Simulation summary

With r2SCAN, we obtain for polar Pca2₁ HfO$_2$ with cation-site fractions of 6.25% Ca and 12.5% Nb (stress-free, one quasi-random Hf26Nb4Ca2O64 cell, single domain, axis 1 the long one and 3 along the polarization as counted from fluorite) (remark: not checked against measurements; linear only in small strains) an elastic constant C$_{11}$ of 323 GPa, an elastic constant C$_{22}$ of 388 GPa, an elastic constant C$_{33}$ of 386 GPa, an elastic constant C$_{23}$ of 128 GPa, an elastic constant C$_{13}$ of 102 GPa and an elastic constant C$_{12}$ of 123 GPa.
With PBEsol on HSE06 geometries, we obtain for a S–S defect pair ($\mathrm{S_{O}}$–$\mathrm{S_{O}}$) in m-HfO$_2$ (charge +1, spin 1/2, on the O site with 3 Hf at a mean 2.08 Å and the O site with 3 Hf at a mean 2.08 Å, about C1 symmetry, nucleus: O with 4 Hf at 2.08 to 2.27 Å, 6.97 Å from the atom with the most spin) (remark: this charge is never the stable one) a ¹⁷O isotropic hyperfine coupling constant of -6.36 MHz, a ¹⁷O dipolar hyperfine coupling T (A∥ = a$_{iso}$ + 2T) of -1.76 MHz, an electric quadrupole interaction constant eQV_zz/h of O-17 of 0.76 MHz and a N↑ − N↓ in the atom's Voronoi cell of 0.012 electrons.
Calculations on polar orthorhombic (Pca21) HfO2 with N on 3.12% of the anion sites and compensating vacancies on 1.56% of the O sites (clamped to the polar phase's (111) plane at +2% biaxial strain, in its own lowest orientation, Hf32O61N2 cell) with LDA (remark: not checked against measurements) yield a calculated electronic band gap (counting any defect levels) of 3.37 eV.
With r2SCAN, we obtain for a vanadium-for-Sn substitution in rutile SnO$_2$ (in its lowest form at each charge) (remark: one charge would lose its carrier to a band; not checked against measurements) an E(0/-) - E$_{VBM}$ of 2.31 eV, a dε(0/-1)/dP, referenced to the VBM of 27 meV/GPa and a pressure dependence of the (0/-1) level depth below E$_C$, d(E$_C$ − E$_T$)/dP of 26 meV/GPa.
Calculations on a surface Co atom (bonded to 9 Co, and to Cl and Sn of the adsorbate; 0.1 Å above the adsorbate-free surface's top heavy atom) beside reacted SnCl4 (split into Sn (on Co) and 4 × Cl (on Co)) on clean Co(0001) surface (coverage 1.19 per nm²) with RPBE ΔSCF on r2SCAN+rVV10 geometries (remark: its lab check passed, but had no case like this; its calibration, in a metal, may not carry over; other products may be lower; about the mean of a spin-split line) yield a Co 2p3/2 binding energy (referenced to the Fermi level, calibrated to one measured line) of 778.09 eV.
With rev-vdW-DF2, we obtain for O absorbed interstitially just beneath the RuAl(110) surface with Al/Ru termination (the most weakly bound atom of an adsorbed layer of 10.5 O atoms/nm² (8 per cell), with the others left on the surface, most stable site 2.15 to 4.3 Å deep) (remark: this method missed its lab check on pure metals) an E − E(O on surface) of 1.68 eV.
Calculations on O at an interstitial site ($\mathrm{O_{i}}$) in AlN (net spin 0 μB at charge 0 and 1 μB at charge -1) with DD-r2SCAN (remark: one charge is never the lowest (negative U); such values missed their lab check) yield an energy released on relaxing charge state 0 from the equilibrium geometry of charge state -1 to its own of 2.85 eV.
With r2SCAN, we obtain for an H atom (of a hydroxyl; nearest O at 0.981 and 2.07 Å; its O has Ga at 1.91 Å (which has 4 O), Zn at 2.00 Å (4 O), In at 2.47 Å (7 O)) at interstitial H (charge -1; as a hydroxyl; nearest metals Ga at 2.2 Å, Zn at 2.3 Å, In at 2.4 Å, In at 3.0 Å and In at 3.0 Å) in a-In–Ga–Zn–O with cation ratio In:Ga:Zn = 2:1:1 (remark: such values missed their lab check, which had only other elements; a learned potential made the glass; it may ionize in a larger cell; metals trap two of the electrons, and in HSE06 such forms are almost never as stable as charge +1) a ²H C_Q of 0.251 MHz and an EFG asymmetry parameter η of 0.05.
With r2SCAN, we obtain for Ru at an interstitial site ($\mathrm{Ru_{i}}$) in rhombohedral perovskite LaAlO$_3$ (remark: the spin is unsure; a lower state may be missing) a number of unpaired spins in charge state +6 of 2, a number of unpaired spins in charge state +5 of 1, a number of unpaired spins in charge state +4 of 0.0, a number of unpaired spins in charge state +3 of 3, a number of unpaired spins in charge state +2 of 2 and a number of unpaired spins in charge state +1 of 1.
Calculations on a surface O atom (bonded to 3 La, and to B of the adsorbate; 0.1 Å above the adsorbate-free surface's top heavy atom) beside reacted B2H6 (rearranged) on bare hexagonal La2O3(0001) (coverage 0.83 per nm²) with HSE06 ΔSCF on r2SCAN+rVV10 geometries (remark: its lab check passed, but had no case like this; other products may be lower; a little less sure, as it converged slowly) yield an E$_B$(O 1s) (adsorbate-free surface E$_{vac}$ = 0, calibrated to one experimental line) of 534.91 eV.
Calculations on BH$_3$* → BH$_2$* + H* on acac-precovered Ru(10$\bar{1}$5) (1.8 acac/nm²) (1.69 nm² cell, acac: acetylacetonate) with harmonic transition-state theory on rev-vdW-DF2 (remark: this method missed its lab check on clean surfaces' barriers; the barrier may be too high, as the path starts above the reactants' lowest state; any barrier to entering the layer is left out) yield a log10 of the reactive sticking coefficient at 300 °C, neglecting site blocking by the layer of 0.0.
With r2SCAN+rVV10 + harmonic transition-state theory on rescaled r2SCAN geometries and vibrations, we obtain for $\mathrm{F_{i}}$ migration in TiTaN$_2$ (space group I4$_1$/amd, tetragonal) (in the slowest direction, nearly isotropic) (remark: not checked against measurements; the real crystal is probably full of vacancies, unlike this ideal one; most of the impurity would be trapped at vacancies, so a measured diffusivity would be lower) a log₁₀[D(100 °C)/(m² s⁻¹)] of -20.8, a log₁₀[D(400 °C)/(m² s⁻¹)] of -14.5, a log₁₀[D(800 °C)/(m² s⁻¹)] of -11.8, an apparent activation energy of the diffusion coefficient at 400 °C of 1.01 eV and a log₁₀ of the diffusivity prefactor in m²/s at 400 °C of -7.0.
With r2SCAN molecular dynamics, we obtain for one impact of a neutral 35 eV Ar atom on clean Si(100)-p(2×2) (buckled dimers) + 10.2 Cl/nm² (incident along the normal, aimed at a point 0.1 Å from the highest Si atom, on a line that passes 1.85 Å from Cl 1.0 Å above the top and 0.10 Å from Si at the top, slab at 0 K) (remark: not checked against measurements; one trajectory, not a mean) a number of ruptured slab bonds left unhealed between the remaining atoms after relaxation of 0.00 and a newly formed bond count in the slab among the atoms that remain, after relaxation of 1.
Calculations on lone iron adatom on suspended monolayer 1H-MoSe$_2$ with one Mo vacancy and its entire first Se coordination shell of six atoms also vacant with rev-vdW-DF2 on r2SCAN+rVV10 geometries (remark: not checked against measurements; the empty opening is metastable; a trap on the path costs more to leave; assumes that the spin changes freely; leaving the opening costs more) yield a permeation barrier across the sheet, referenced to the landing site of 0.12 eV.
With r2SCAN, we obtain for an In atom (with a share of the trapped electrons; neighbours O at 2.18, 2.18, 2.28 and 2.34 Å; nearest metal In at 3.16 Å; 2.04 Å from the defect) at an O vacancy (charge 0; the missing O was bonded to 3 In and 1 Zn; nearest metals In at 2.0 Å, Zn at 2.4 Å, In at 2.5 Å, In at 2.5 Å and In at 3.0 Å) in amorphous In-Ga-Zn oxide (In:Ga:Zn = 1:3:6) (remark: not checked against measurements; a learned potential made the glass; it may ionize in a larger cell; with the core hole its sign may differ) an initial-state ΔBE(In 1s) vs. the In mean in the defect-free film of 0.25 eV and an initial-state In 1s core-level shift (CLS) from the same atom's binding energy in the pristine structure of -0.03 eV.
Calculations on a La–Ta defect pair ($\mathrm{La_{Zr}}$–$\mathrm{Ta_{Hf}}$) in HfZrO$_4$ (space group Pc, monoclinic) (polar orthorhombic phase, Hf and Zr in alternate (001) planes, charge -1, spin 1/2, about C1 symmetry, nucleus: O with 1 Ta at 2.05 Å, 1 Zr at 2.15 Å and 1 Hf at 2.17 Å, 2.05 Å from the atom with the most spin) with HSE06 yield a ¹⁷O isotropic hyperfine coupling constant of 3.93 MHz, a ¹⁷O dipolar hyperfine coupling T (A∥ = a$_{iso}$ + 2T) of -3.72 MHz, an electric quadrupole interaction constant eQV_zz/h of O-17 of 2.62 MHz, an EFG asymmetry parameter η of 0.19, a N↑ − N↓ in the atom's Voronoi cell of 0.040 electrons and a net s-electron spin within the atom's projector augmented-wave sphere of -0.001 electrons.
With HSE06 ΔSCF on r2SCAN+rVV10 geometries, we obtain for a C atom (bonded to N and 2 C) of intact adsorbed aniline on bare bixbyite In2O3(111) (coverage 0.56 per nm²) an E$_B$(C 1s) (adsorbate-free surface E$_{vac}$ = 0, calibrated to one experimental line) of 291.88 eV.
With DD-PBE0 on HSE06 geometries, we obtain for a Pd-for-Ti substitution ($\mathrm{Pd_{Ti}}$) in tetragonal SrTiO$_3$ (charge -1, spin 1/2, about C1 symmetry, nucleus: O with 1 Ti at 1.88 Å, 1 Pd at 2.01 Å and 4 Sr at 2.67 to 2.86 Å, 2.01 Å from the atom with the most spin) (remark: some of the distortion may be the host's own) a ¹⁷O isotropic hyperfine coupling constant of -21.0 MHz, a ¹⁷O dipolar hyperfine coupling T (A∥ = a$_{iso}$ + 2T) of -3.52 MHz, an electric quadrupole interaction constant eQV_zz/h of O-17 of -4.96 MHz and a N↑ − N↓ in the atom's Voronoi cell of 0.018 electrons.
Calculations on an F atom (bonded to W, and to Ge of the surface) of intact adsorbed WF6 on bare Ge(100), with buckled dimers (p(2×2)) (coverage 0.78 per nm²) with PBEsol ΔSCF on r2SCAN+rVV10 geometries (remark: not checked against measurements; partly dissociated, with a bond stretched by over 18%) yield an E$_B$(F 1s) − E$_B$(F 1s, F bonded to W in WF$_6$ gas) of -3.91 eV.
With r2SCAN+rVV10, we obtain for the reaction O-GaMe2* + tBuOH → O-GaMe(OtBu)* + CH4 (co-reactant's ligand exchange; following O-H* + GaMe3 → O-GaMe2* + CH4; the grafted Ga is bonded to one O and one OH of the surface) on SiO$_2$(101) (α-cristobalite, 4.9 single silanols/nm²) (1.63 nm² cell) a lower bound on the imaginary frequency of the transition state of 1150 cm⁻¹.
Calculations on AlN (P63mc) with Pb on 2.78% of the Al sites (1.3×10²¹ cm⁻³) (periodic array of neutral dopants, at the undoped r2SCAN lattice, no spin-orbit coupling) with r2SCAN (remark: not checked against measurements) yield a mean energy of the majority-spin Pb p level in the conduction band (above the valence band edge) of 5.50 eV, a bottom of the majority-spin Pb p level in the conduction band (above the valence band edge) of 5.27 eV, a top of the majority-spin Pb p level in the conduction band (above the valence band edge) of 5.71 eV, a filling of the majority-spin Pb p level in the conduction band of 0.0 % and a share on Pb of the majority-spin Pb p level in the conduction band of 30 %.
With r2SCAN+rVV10//rev-vdW-DF2, we obtain for Mo(PF3)6 adsorbed on Si-terminated tetragonal MoSi2(112) precovered with 1.2 N(CH3)2 per nm² (1.65 nm² cell) (remark: the same calculation in rev-vdW-DF2 missed its lab check on clean surfaces) an E$_{ads}$ (negative if bound) of -0.73 eV and an adsorption energy penalty vs. the clean surface (positive = weaker binding) of -0.09 eV.
Calculations on InN (P63mc) with S on 6.25% of the N sites (2.0×10²¹ cm⁻³) (periodic array of neutral dopants, at the undoped r2SCAN lattice, no spin-orbit coupling) with HSE06 on r2SCAN geometries (remark: not checked against measurements) yield an E$_F$ relative to the CB edge of 2.106 eV.
With harmonic transition-state theory on rev-vdW-DF2, we obtain for the reaction Ti(CH3CH(CH3)O)4* → Ti(CH3CH(CH3)O)3(CH3C(CH3)O)* + H* on Si-terminated C54-TiSi2(111) precovered with 13.2 H per nm² (1.82 nm² cell) (remark: this method missed its lab check on clean surfaces' barriers; the surface itself rearranges; the layer has a lower arrangement that the search missed; the layer rearranges into a higher form than its reference, and a lower one may exist; the search may have missed a lower arrangement of the layer; may include a further rebuilding of the surface; may be too fast, as any rise to the separated fragments isn't counted) a log10(k$_f$/s⁻¹) at 200 °C of -2.8, a log10(k$_f$/s⁻¹) at 300 °C of 0.1 and a log10(k$_f$/s⁻¹) at 400 °C of 2.1.